bare Cu(111) versus amorphous SiO2 with 4.1 OH per nm², initial uptake of HfI4 after the inhibitor bis(dimethylamino)dimethylsilane (100 Pa; a full layer wherever it stays), precursor at 10 Pa / transition-state theory on optB88-vdW//r2SCAN+rVV10 (no better than guessing on published processes) (remark: r2SCAN+rVV10 missed its lab check on sticking probabilities; first steps on ideal surfaces, not a film's selectivity; one patch of a glass that a learned potential made; the reference surface relaxed to a lower form; the slab has a lower form; this approach missed its lab check on selectivity; uptake on Cu(111) may be too high; uptake on SiO2 may be too high) / base-10 logarithm of the uptake rate on Cu(111) relative to SiO2 at 150 °C: 4.6 / base-10 logarithm of the uptake rate on Cu(111) relative to SiO2 at 250 °C: 4.7 / base-10 logarithm of the uptake rate on Cu(111) relative to SiO2 at 350 °C: 4.1